Formula  System  Method  Remark  Oxygen 1s ionisation energy referred to the adsorbate-free surface's vacuum level after calibration against a single measured line [eV]  O 1s chemical shift referenced to the substrate's own O 1s line [eV]
(101) surface of α-cristobalite SiO2 with a single-silanol density of 4.9 nm⁻²  surface O atom (bonded to Si, and to Al of the adsorbate; 0.3 Å below the adsorbate-free surface's top heavy atom) beside the adsorbed product of the step O-H* + AlMe2Cl → O-AlMeCl* + CH4, adsorption density 0.61 nm⁻²  HSE06 ΔSCF on r2SCAN+rVV10 geometries  its lab check passed, but had no case like this; the product may have lower forms  536.83  -1.12
hydroxylated monoclinic HfO2(-111) surface (2.3 terminal OH/nm², 2.3 bridging OH/nm²)  surface O atom (bonded to Hf, and to Hf of the adsorbate; accepting an H bond from O; level with the adsorbate-free surface's top heavy atom) beside the adsorbed product of the step O-Hf(NEtMe)3* + O3 → O-Hf(NEtMe)2(NMeCHMe-OOOH)* (earlier: Hf(NEtMe)4 binds at O-H and loses NEtMe as HNEtMe), adsorption density 0.76 nm⁻²  HSE06 ΔSCF on r2SCAN+rVV10 geometries  its lab check passed, but had no case like this; the product may have lower forms  535.07  -0.13